vitreous InGaZnO$_{4}$, reaction Ga-O + H2 → Ga-H + H-O of one molecule with one Ga-O bond, one typical scissile bond of 2.01 Å, first coordination shell of the attacked Ga: 5 O, of the leaving O: 2 Ga, 2 Zn at 89°, 106° and 126° from the bond by PBE0-D3(BJ) on r²SCAN+rVV10 geometries (remark: a learned potential made the glass) → computed Γ-point band gap of the cell before the molecule is introduced 3.42 eV, computed supercell band gap at Γ with the unreacted molecule nearby 3.46 eV